Calculated properties

HSE06 on r²SCAN geometries gives an O atom (neighbours In at 2.08 Å (which has 5 O), Zn at 2.10 Å (5 O), In at 2.13 Å (5 O); 2.58 Å from the defect) at an O vacancy (charge +1; the missing O was bonded to 2 In, 1 Ga and 1 Zn; nearest metals Zn at 1.8 Å, In at 2.0 Å, Ga at 2.1 Å, In at 3.1 Å and Ga at 3.6 Å) in amorphous InGaZnO4 (cooled at 3 K/ps) (remark: not checked against measurements; a learned potential made the glass; it may ionize in a larger cell; this form is never the stable one in HSE06) an isotropic ¹⁷O hyperfine coupling of -35.0 MHz, a principal ¹⁷O hyperfine value (smallest in size) of -23.9 MHz, a principal ¹⁷O hyperfine value (middle in size) of -24.2 MHz and a principal ¹⁷O hyperfine value (largest in size) of -56.9 MHz.